Crystal & Symmetry & System & Theory & Result & experimental value \\
\hline
Zn$_3$Ir$_2$Ca$_3$ & Cmcm, No. 63 & (001) surface plane, slab thickness = 22.2 Å & DFT (r2SCAN) & surface energy per unit area 0.88 J m⁻² & - \\
CuNi$_6$Pt & P4/mmm, No. 123 & - & DFT (r2SCAN) & atomic volume 11.3 Å³ per atom & - \\
ZrO$_2$ & Pnma, No. 62 & - & hybrid DFT (HSE06) & onset energy of strong light absorption (abs. coeff. 10/μm) 6.412 eV; R(589 nm) 10.18 %; index of refraction n for 589 nm light 1.937; optical extinction coefficient at a wavelength of 589 nm 0.000; index of refraction n for 193 nm light 2.782; optical extinction coefficient at a wavelength of 193 nm 0.151 & ZrO2 (phase not stated): refractive index = 2.13 \\
SnPb$_4$Se$_2$Te$_3$ & Cm, No. 8 & (010) surface plane, slab thickness = 4.4 Å & hybrid DFT (HSE06) & surface energy per unit area 0.16 J m⁻² & - \\